First-principles data

AlGa5As6 [P31m] / revPBE+D3(BJ) (remark: doubtful: it includes the strain energy of another functional's geometry) / ΔH_mix relative to GaAs (P63mc) and AlAs (P63mc) 1.777 meV atom⁻¹
Al3GaAs4 [Cm] / GFN1-xTB (tight binding) / ΔH_mix relative to GaAs (P63mc) and AlAs (P63mc) -20.2 meV atom⁻¹